Calculated properties

Calculations on tetragonal HgMgSr₂P₂F₂ (P4̄m2) with r²SCAN+rVV10 yield a total magnetic moment per atom of 0.0 μ_B/atom.

With r²SCAN, we obtain for Ba9Ge4O (I4/m) a total magnetic moment per atom of 0.0 μ_B/atom.

Calculations on tetragonal Au₃CuTi₄ (P4/nmm) with r²SCAN yield a total magnetic moment per atom of 0.0 μ_B/atom.

Calculations on monoclinic Ba₂TlF₇ (P2₁/c) with r²SCAN yield a total magnetic moment per atom of 0.0 μ_B/atom.

Calculations on TiSiSb (P4/nmm) with r²SCAN yield a total magnetic moment per atom of 0.0 μ_B/atom.

With r²SCAN+rVV10, we obtain for trigonal Ti₆RbCl₇ (P3) a total magnetic moment per atom of 0.0 μ_B/atom.

Calculations on orthorhombic Sc₃As (Cmcm) with r²SCAN (remark: the magnetic order is undecided) yield a total magnetic moment per atom of 0.2 μ_B/atom.

Calculations on triclinic Fe₅MgO₉ (P1̄) with r²SCAN+U (remark: the magnetic order is undecided) yield a total magnetic moment per atom of 0.3 μ_B/atom.

With r²SCAN+rVV10, we obtain for KLiCdTe2 (Cmc21) a total magnetic moment per atom of 0.0 μ_B/atom.

Calculations on hexagonal Al₁₉Pt₈Y₃ (P6₃/mmc) with r²SCAN yield a total magnetic moment per atom of 0.0 μ_B/atom.

With r²SCAN+U+rVV10, we obtain for orthorhombic TcCuO₄ (Cmcm) a total magnetic moment per atom of 0.0 μ_B/atom.

Calculations on CoIr4 (P63/mmc) with r²SCAN yield a total magnetic moment per atom of 0.4 μ_B/atom.